With r²SCAN, we obtain for Al$_{2}$Y$_{6}$O [Fm$\bar{3}$m] an energy of formation of -0.9 eV/atom.

With HSE06, we obtain for Ru6PtPd [Fm-3m] (remark: doubtful: it includes the strain energy of another functional's geometry) an energy of formation of 0.2 eV/atom.

With SevenNet-0 (machine-learned potential), we obtain for VRu2MoN4 [P-3m1] an energy of formation of 0.0 eV/atom.

Calculations on TaNbS [P4mm] with HSE06+D3(BJ) yield an energy of formation of -0.9 eV/atom.

Calculations on IrTa$_{2}$Ge$_{2}$ [P4/mbm] with BEEF-vdW yield an energy of formation of -0.1 eV/atom.

Calculations on Al$_{2}$Pu [Cmmm] with PBEsol yield an energy of formation of -0.4 eV/atom. As measured, Al2Pu (Fd-3m) has a formation enthalpy of -141.9 kJ/mol.

Calculations on In$_{2}$B$_{2}$As$_{3}$P [Fmm2] with RPA@r²SCAN yield an energy of formation of 0.1 eV/atom.

With LDA, we obtain for Cu$_{2}$Nb [P6/mmm] an energy of formation of 0.0 eV/atom.